Q: What does r2SCAN meta-GGA give for the (11-3) facet of Dy11Y5O24 (P1) (remark: 4f levels left out)?
A: The electron affinity E_ea calculated with a semilocal XC functional is 1.66 eV and the semi-local DFT ionization potential (IP) is 6.20 eV.